DFT results

orthorhombic C3H20N4Se10 (#42), lattice parameters set to C3H20N4S10 values by rVV10 (remark: doubtful) → hole effective mass mh* harmonically averaged over directions 2.251 m_0
orthorhombic Pb1 S1 (#63) by rev-vdW-DF2 → hole effective mass mh* harmonically averaged over directions 0.205 m_0 [experimental value: Pb1 S1 (Fm-3m): hole mass 0.1 m_e (approximate)]
monoclinic Ga2 Ge1 In2 O8 (#12), biaxially strained by -1% in the (001) plane by PBEsol+D3 (remark: doubtful) → hole effective mass mh* harmonically averaged over directions 3.556 m_0
tetragonal C2 Ca1 (#139), biaxially strained by +1.5% in the (001) plane by optB88-vdW → hole effective mass mh* harmonically averaged over directions 2.619 m_0, strain-induced change in total energy 2.799 meV/atom, average in-plane stress (tensile positive) 1.813 GPa
monoclinic As1 In3 S3 (#8) by r²SCAN (remark: doubtful) → hole effective mass mh* harmonically averaged over directions 0.699 m_0
trigonal S2 Se4 W3 (#156), uniaxial strain ∥ [11-20]: +1% by HLE16 → hole effective mass mh* harmonically averaged over directions 0.810 m_0
triclinic C6H8Cl4Hg2N2 (#2) by r2SCAN+D3(BJ) → hole effective mass mh* harmonically averaged over directions 1.358 m_0, arithmetic mean of the Voigt and Reuss shear moduli 6.05 GPa, isotropic Young's modulus in the Voigt–Reuss–Hill (VRH) scheme 15.71 GPa, polycrystalline Poisson's ratio ν (Hill average) 0.299
Cu2HgSiS4 (I-42m), at 2 GPa by r²SCAN → hole effective mass mh* harmonically averaged over directions 0.470 m_0
monoclinic C10H10Cl6IN2P (#12) by r2SCAN+D3(BJ) (remark: doubtful) → hole effective mass mh* harmonically averaged over directions 1.950 m_0
rhombohedral Bi1 Ge2 Nb1 O6 (#146) by rev-vdW-DF2 → hole effective mass mh* harmonically averaged over directions 0.846 m_0
Rb2TaNbO6 (Imm2), +2.25% shear strain between [010] and [100] by HSE06 (remark: doubtful) → hole effective mass mh* harmonically averaged over directions 1.601 m_0
monoclinic Al1 Ga1 In2 O6 (#8) by mBJ (remark: doubtful) → hole effective mass mh* harmonically averaged over directions 2.422 m_0
monoclinic Br6 C4 (#12) by LDA → hole effective mass mh* harmonically averaged over directions 1.837 m_0
rhombohedral Cd1 Ga1 In1 O4 (#160), lattice parameters set to InGaZnO4 values by MS2 → hole effective mass mh* harmonically averaged over directions 1.304 m_0
orthorhombic Au1 S3 Sn1 Y1 (#63), biaxially strained by +0.75% in the (001) plane by r²SCAN → hole effective mass mh* harmonically averaged over directions 0.368 m_0, strain-induced change in total energy 0.653 meV/atom, average in-plane stress (tensile positive) 0.627 GPa
triclinic C14H8Fe2N6O4S4 (#2) by HSE06+D3 (remark: doubtful) → hole effective mass mh* harmonically averaged over directions 6.173 m_0
orthorhombic C1 Te2 (#60), at 1 GPa by GLLB-SC → hole effective mass mh* harmonically averaged over directions 0.295 m_0
Ga2GeS5 (Cmcm) by PBEsol → hole effective mass mh* harmonically averaged over directions 1.123 m_0, median optical excitation energy 4.177 eV
monoclinic Cs2 K1 Mg2 Te4 Tl1 (#8), strained +3% in shear between [100] and [010] by N12 → hole effective mass mh* harmonically averaged over directions 0.750 m_0
tetragonal Cs2 I5 Sc1 (#123), uniaxial strain ∥ [001]: +1.5%, transverse dimensions constant by HSE06 (remark: doubtful) → hole effective mass mh* harmonically averaged over directions 0.943 m_0
monoclinic C8H4N2 (#14) by LDA (remark: doubtful) → hole effective mass mh* harmonically averaged over directions 2.362 m_0
tetragonal Hf2 S7 Sr3 (#139), lattice parameters set to Ba3Hf2S7 values by LAK → hole effective mass mh* harmonically averaged over directions 0.827 m_0
tetragonal Br2 Ca3 Cl1 P1 (#123), lattice parameters set to Ca3AsClBr2 values by PBEsol → hole effective mass mh* harmonically averaged over directions 0.398 m_0
monoclinic N3 Nb1 Sr2 (#15), biaxially strained by +2% in the (001) plane by r²SCAN (remark: doubtful) → hole effective mass mh* harmonically averaged over directions 2.327 m_0